Computed values

Task: estimate the GGA-PBEsol result for URhIn in P-62m.
Answer: density of states within about 0.2 eV of the Fermi level 1.988 states/eV per atom, spin polarisation near the Fermi level 57.83 % and largest spin moment on one atom 1.710 μB

Task: estimate the r2SCAN-L result for B2 AlTi in Pm-3m, #221.
Answer: density of states within about 0.2 eV of the Fermi level 1.047 states/eV per atom and mean Fermi velocity 2.895 10⁵ m/s

Task: estimate the GGA-PBEsol result for Sn3Co2Zr3 in P-62m, #189.
Answer: density of states within about 0.2 eV of the Fermi level 0.699 states/eV per atom

Task: estimate the HSE06 hybrid DFT result for PtCo4Fe in P6/mmm, #191 (strained +1.5% in shear between [0001] and [11-20]).
Answer: density of states within about 0.2 eV of the Fermi level 0.317 states/eV per atom, spin polarisation near the Fermi level -33.14 % and largest spin moment on one atom 3.335 μB

Task: estimate the GGA-PBEsol result for Ni4RuCo3 in P4/mmm, #123.
Answer: density of states within about 0.2 eV of the Fermi level 1.320 states/eV per atom, spin polarisation near the Fermi level -55.42 % and largest spin moment on one atom 1.706 μB

Q: What does PBEsol+U+SOC give for MnEu2H6 in P-3m1, #164 (fixed Eu2MgH6 cell)?
A: The density of states within about 0.2 eV of the Fermi level is 0.270 states/eV per atom, the largest spin moment on one atom is 6.686 μB and the largest orbital moment on one atom, in size is 0.026 μB.

Q: What does HSE06 hybrid DFT give for BaRh2O6 in P-31m (remark: doubtful: the average over energy may be far from the value at the Fermi level itself, and can even change the other way)?
A: The density of states within about 0.2 eV of the Fermi level is 0.118 states/eV per atom.

Task: estimate the GGA-PBEsol result for Zr3MoRu2Si3 in Amm2 (-1.5% uniaxial strain along [001], other dimensions held) (remark: doubtful: the average over energy may be far from the value at the Fermi level itself, and can even change the other way).
Answer: density of states within about 0.2 eV of the Fermi level 0.353 states/eV per atom

Task: estimate the r2SCAN meta-GGA result for In2Y6N in Fm-3m, #225 (remark: doubtful).
Answer: density of states within about 0.2 eV of the Fermi level 0.823 states/eV per atom

Q: What does r2SCAN meta-GGA give for NiTa7 in I4/mmm, #139 (P = 3 GPa)?
A: The density of states within about 0.2 eV of the Fermi level is 0.689 states/eV per atom.

Task: estimate the GGA-PBEsol result for Al4Ni3Rh in P4/mmm, #123.
Answer: density of states within about 0.2 eV of the Fermi level 0.506 states/eV per atom, shear modulus (Hill average) 71.12 GPa, Young's modulus (Hill average) 188.7 GPa, elastic constant C11 220.4 GPa, elastic constant C12 162.5 GPa and elastic constant C13 160.2 GPa

Q: What does HISS give for TiRhPtCu in Pmmm (at 6 GPa)?
A: The density of states within about 0.2 eV of the Fermi level is 0.133 states/eV per atom.